- monoclinic InGaZnO$_4$ (indium gallium zinc oxide) (space group P2/m), F–Li complex (F$_\text{i}$–Li$_\text{Zn}$), row-wise ordering of Ga and Zn, pseudo-C1 defect with charge q = +1 and electron spin S = 3/2: PBEsol on HSE06 geometries total net spin on fluorine atoms 0.06 electrons, total net spin on gallium atoms -0.03 electrons, total net spin on indium atoms 0.00 electrons, total net spin on lithium atoms 0.00 electrons, total net spin on oxygen atoms 2.79 electrons, total net spin on zinc atoms 0.17 electrons
- hafnon (HfSiO$_4$), Y–F complex (Y$_\text{Hf}$–F$_\text{O}$), Q = +1, S = 1/2, point group ~Cs: HSE06 hybrid DFT total net spin on fluorine atoms 0.00 electrons, total net spin on hafnium atoms -0.01 electrons, total net spin on oxygen atoms 1.04 electrons, total net spin on silicon atoms -0.02 electrons, total net spin on yttrium atoms -0.01 electrons
- monoclinic ZrO$_2$, Nb–F complex (Nb$_\text{Zr}$–F$_\text{O}$), spin-1 defect with charge 0, at the oxygen site surrounded by 3 zirconium atoms at an average of 2.09 Å, symmetry close to C1: r2SCAN on HSE06 geometries total net spin on fluorine atoms 0.06 electrons, total net spin on niobium atoms 1.44 electrons, total net spin on oxygen atoms 0.36 electrons, total net spin on zirconium atoms 0.14 electrons